{"compound": "monoclinic CdHgZn₂Se₂Te₂", "space_group": "Pm", "system": "m/n superlattice, m = 1, n = 1", "method": "DFT-PBEsol", "mean interatomic distance between mercury and its 4 nearest neighbouring atoms [Å]": 2.695, "mean interatomic distance between cadmium and its 4 nearest neighbouring atoms [Å]": 2.678}